{"formula": "CuW₄", "sg": "I4/mmm", "xc": "GGA-PBEsol", "formation energy [eV/atom]": 0.3}
{"formula": "Li2PtS2", "sg": "Cmc21", "xc": "r2SCAN meta-GGA", "remark": "without LO-TO splitting", "top zone-centre optical mode [cm⁻¹]": 358}